{"formula": "NiPdF6", "sg": "R-3", "case": "temperature: 300, grain: 20, mass of: F, mass: 76.0", "xc": "Boltzmann equation in the hybrid HSE06, with F's mass set to 76", "remark": "without scattering by spins", "mean lattice thermal conductivity at 300 K by the Boltzmann equation in HSE06, with one element's mass changed [W/(m K)]": 4.82, "lattice thermal conductivity in its best direction at 300 K by the Boltzmann equation in HSE06, with one element's mass changed [W/(m K)]": 6.00, "lattice thermal conductivity in its worst direction at 300 K by the Boltzmann equation in HSE06, with one element's mass changed [W/(m K)]": 4.23, "ratio of the best direction's lattice thermal conductivity to the worst's at 300 K by the Boltzmann equation in HSE06, with one element's mass changed": 1.42, "mean lattice thermal conductivity with one isotope of each element at 300 K by the Boltzmann equation in HSE06, with one element's mass changed [W/(m K)]": 4.84, "lattice thermal conductivity along a at 300 K by the Boltzmann equation in HSE06, with one element's mass changed [W/(m K)]": 4.23}
{"formula": "double perovskite Ca2ScSbO6", "case": "temperature: 300, mass of: Ca, mass: 87.6", "xc": "Boltzmann equation in the hybrid HSE06, with Ca's mass set to 87.6", "mean lattice thermal conductivity at 300 K by the Boltzmann equation in HSE06, with one element's mass changed [W/(m K)]": 5.28, "lattice thermal conductivity in its best direction at 300 K by the Boltzmann equation in HSE06, with one element's mass changed [W/(m K)]": 5.57, "lattice thermal conductivity in its worst direction at 300 K by the Boltzmann equation in HSE06, with one element's mass changed [W/(m K)]": 5.09, "ratio of the best direction's lattice thermal conductivity to the worst's at 300 K by the Boltzmann equation in HSE06, with one element's mass changed": 1.09, "mean lattice thermal conductivity with one isotope of each element at 300 K by the Boltzmann equation in HSE06, with one element's mass changed [W/(m K)]": 5.31, "mean width of the phonons, as a share of their frequency, at 300 K by the Boltzmann equation in HSE06, with one element's mass changed [%]": 2.30}
{"formula": "ordered Mg2Ge0.5Si0.5", "sg": "R-3m", "case": "temperature: 300, mass of: Ge, mass: 28.1", "xc": "Boltzmann equation in the hybrid HSE06, with Ge's mass set to 28.1", "mean lattice thermal conductivity at 300 K by the Boltzmann equation in HSE06, with one element's mass changed [W/(m K)]": 10.43, "lattice thermal conductivity in its best direction at 300 K by the Boltzmann equation in HSE06, with one element's mass changed [W/(m K)]": 10.48, "lattice thermal conductivity in its worst direction at 300 K by the Boltzmann equation in HSE06, with one element's mass changed [W/(m K)]": 10.41, "ratio of the best direction's lattice thermal conductivity to the worst's at 300 K by the Boltzmann equation in HSE06, with one element's mass changed": 1.01, "mean lattice thermal conductivity with one isotope of each element at 300 K by the Boltzmann equation in HSE06, with one element's mass changed [W/(m K)]": 11.11, "mean width of the phonons, as a share of their frequency, at 300 K by the Boltzmann equation in HSE06, with one element's mass changed [%]": 1.62}